- copper (Cu) (Fm3̄m, No. 225), atomic N_ads on the (111) face, hcp-hollow adsorption of N midway between close-packed steps (type B, triangular microfacet), 3-fold coordinated by terrace Cu, N–N spacing 7.6 Å in the step direction, unreconstructed vicinal (332) with 11.7 Å terraces: RPBE on rescaled PBEsol geometries (remark: not checked against measurements) energy relative to its best terrace site 0.08 eV